{"compound": "Al2SiTe", "space_group": "I-42d", "method": "rSCAN", "remark": "doubtful", "conduction-band effective mass [m_e]": 0.34}
{"compound": "SrNiSi", "space_group": "P4/nmm, #129", "method": "HSE06", "lowest optical phonon frequency at Γ (imaginary shown as negative) [cm⁻¹]": 76.58}
{"compound": "SbGa4As5", "space_group": "R3m, #160", "method": "r2SCAN+SOC", "density of states N(E) averaged over approximately EF ± 0.2 eV [states/eV per atom]": 0.334}
{"compound": "Ru3Pt2Ni", "space_group": "P4/mmm, #123", "system": "biaxially strained by +1.5% in the (100) plane", "method": "r2SCAN", "remark": "without LO-TO splitting", "highest phonon wavenumber at q = 0 (without LO–TO splitting) [cm⁻¹]": 234}